Simulation summary

compound & space group & system & functional & remark & result \\
\hline
PbO (plumbous oxide) & I4/m, No. 87 & Cu atom occupying a Pb lattice site (Cu$_{\mathrm{Pb}}$), 1 in 12 & GGA-PBEsol & - & total magnetization of the cell 1 Bohr magnetons; maximum site-projected spin moment 0.602 Bohr magnetons \\
ZnO (zinc monoxide) & R3m, No. 160 & N atom occupying an O lattice site (N$_{\mathrm{O}}$) (site 3 of 4), 25% N & AM05 & doubtful & total magnetization of the cell 0.223 Bohr magnetons; maximum site-projected spin moment 0.124 Bohr magnetons \\
Ag2B2S3Se & C2 & As substituting for S (site 2 of 2), 1 in 12 & GGA-PBEsol & doubtful: the moment doesn't fit the electron count, so bands are partly filled on this k-mesh & total magnetization of the cell 0.848 Bohr magnetons; maximum site-projected spin moment 0.197 Bohr magnetons \\
Hf$_3$ZrS$_6$Se$_2$ & Pm, No. 6 & neutral Se monovacancy (V$_{\mathrm{Se}}$) (next to 1 Hf and 2 Zr), 24-atom cell & r²SCAN+D3(BJ)-ATM & doubtful: the moment doesn't fit the electron count, so bands are partly filled on this k-mesh & total magnetization of the cell 1.776 Bohr magnetons; maximum site-projected spin moment 0.284 Bohr magnetons \\
CuBiO2 & P-1 & Ni substituting for Cu (site 2 of 2), 1 in 6 & r²SCAN+rVV10 & - & total magnetization of the cell 1 Bohr magnetons; maximum site-projected spin moment 0.923 Bohr magnetons \\
rock-salt potassium hydride & - & neutral H self-interstitial (H$_{\mathrm{i}}$), 32-atom cell & r2SCAN meta-GGA & - & total magnetization of the cell 1 Bohr magnetons; maximum site-projected spin moment 0.049 Bohr magnetons \\
L21 TaCo$_2$Al & - & Zn atom occupying a Co lattice site (Zn$_{\mathrm{Co}}$), 1 in 16 & r²SCAN+rVV10 & - & total magnetization of the cell 15.01 Bohr magnetons; maximum site-projected spin moment 1.238 Bohr magnetons \\
monoclinic lanthanum orthovanadate & - & Ca atom occupying a La lattice site (Ca$_{\mathrm{La}}$), 1 in 4 & r2SCAN meta-GGA & - & total magnetization of the cell 1 Bohr magnetons; maximum site-projected spin moment 0.174 Bohr magnetons \\
Ca2VN3 & Cmc21 & neutral N vacancy (5-fold site), 36-atom cell & r2SCAN meta-GGA & - & total magnetization of the cell 1 Bohr magnetons; maximum site-projected spin moment 0.557 Bohr magnetons \\
LuScHfO$_5$ & Cmc2$_1$, No. 36 & Cl atom occupying an O lattice site (Cl$_{\mathrm{O}}$) (site 2 of 5), 1 in 20 & optPBE-vdW & - & total magnetization of the cell 0.999 Bohr magnetons; maximum site-projected spin moment 0.135 Bohr magnetons \\
Sn5S8Se2 & P-3m1 & Br substituting for S (site 3 of 4), 1 in 24 & BEEF-vdW & doubtful: the moment doesn't fit the electron count, so bands are partly filled on this k-mesh & total magnetization of the cell 0.505 Bohr magnetons; maximum site-projected spin moment 0.045 Bohr magnetons \\
Pb$_4$S$_2$SeTe & P4mm, No. 99 & Sb atom occupying a Te lattice site (Sb$_{\mathrm{Te}}$), 1 in 4 & DFT-LDA & doubtful & total magnetization of the cell 0.004 Bohr magnetons; maximum site-projected spin moment 0.001 Bohr magnetons \\
Sr5Ca3Si4 & Pm & neutral Sr vacancy (site 1 of 5), 24-atom cell & GGA-PBEsol & doubtful: the moment doesn't fit the electron count, so bands are partly filled on this k-mesh & total magnetization of the cell 1.187 Bohr magnetons; maximum site-projected spin moment 0.173 Bohr magnetons \\
MgZn$_4$O$_5$ & R3m, No. 160 & N atom occupying an O lattice site (N$_{\mathrm{O}}$) (site 4 of 5), 6.67% N & BEEF-vdW & doubtful & total magnetization of the cell 1.001 Bohr magnetons; maximum site-projected spin moment 0.420 Bohr magnetons \\
HP3-silicon(IV) sulfide & - & Rh atom occupying a Si lattice site (Rh$_{\mathrm{Si}}$), 1 in 8 & TPSS & - & total magnetization of the cell 1 Bohr magnetons; maximum site-projected spin moment 0.465 Bohr magnetons \\
Hg3SSeTe & Imm2, #44 & P on the S site, 1 out of 5 & r²SCAN0 & doubtful & total magnetization of the cell 0.250 Bohr magnetons; maximum site-projected spin moment 0.047 Bohr magnetons \\
PbZrO3 & Imma & Au substituting for Pb, 1 in 8 & r²SCAN+rVV10 & doubtful: the moment doesn't fit the electron count, so bands are partly filled on this k-mesh & total magnetization of the cell 0.843 Bohr magnetons; maximum site-projected spin moment 0.210 Bohr magnetons \\
ilmenite-type nickel titanium trioxide & - & Mo atom occupying a Ni lattice site (Mo$_{\mathrm{Ni}}$), 1 in 8 & r²SCAN+rVV10 & not the ground state & total magnetization of the cell 16 Bohr magnetons \\
Mo$_3$VS$_6$Se$_2$ & P$\bar{6}$m2, No. 187 & Ta atom occupying a Mo lattice site (Ta$_{\mathrm{Mo}}$) (site 2 of 2), 1 in 9 & r2SCAN meta-GGA & doubtful: the moment doesn't fit the electron count, so bands are partly filled on this k-mesh & total magnetization of the cell 3.142 Bohr magnetons; maximum site-projected spin moment 1.041 Bohr magnetons \\
I & C2 & neutral I vacancy (site 3 of 4), 24-atom cell & r2SCAN meta-GGA & - & total magnetization of the cell 0.961 Bohr magnetons; maximum site-projected spin moment 0.120 Bohr magnetons \\
CaTi2O4-type magnesium aluminium oxide & - & Co atom occupying a Mg lattice site (Co$_{\mathrm{Mg}}$), 1 in 6 & r2SCAN meta-GGA & - & total magnetization of the cell 3 Bohr magnetons; maximum site-projected spin moment 2.625 Bohr magnetons \\
laitakarite (Bi$_4$Se$_3$) & R$\bar{3}$m, No. 166 & Be atom occupying a Bi lattice site (Be$_{\mathrm{Bi}}$) (3-fold site), 1 in 16 & HSE06+D3(BJ) & doubtful & total magnetization of the cell 0.000 Bohr magnetons; maximum site-projected spin moment 0.000 Bohr magnetons \\
α-cristobalite silicon(IV) oxide & - & Pt atom occupying a Si lattice site (Pt$_{\mathrm{Si}}$), 1 in 8 & r2SCAN meta-GGA & - & total magnetization of the cell 2 Bohr magnetons; maximum site-projected spin moment 0.810 Bohr magnetons \\
double perovskite caesium sodium bismuth chloride & - & neutral Bi self-interstitial (Bi$_{\mathrm{i}}$), 30-atom cell & r²SCAN+D4 & doubtful & total magnetization of the cell 0.333 Bohr magnetons; maximum site-projected spin moment 0.068 Bohr magnetons \\